{"formula": "Nb", "case": "substitutional iron (FeNb)", "xc": "RPBE", "solute local moment [Bohr magnetons]": 1.0, "change in total magnetic moment due to the defect [Bohr magnetons]": 0.1}
{"formula": "Au", "case": "vacancy–rhenium defect pair (VAu–ReAu), at the lowest point of the migration energy curve", "xc": "RPBE", "solute local moment [Bohr magnetons]": 1.9, "change in total magnetic moment due to the defect [Bohr magnetons]": 2.6}